DFT results

When La2Al2Se3S (No. 6) is calculated with PET-OMat-S (machine-learned potential) (remark: doubtful: the cell and its end members may not have kept one structure), the ΔE_mix vs. Pmn21 LaAlSe2 and Pmn21 LaAlS2 is 7.568 meV atom⁻¹.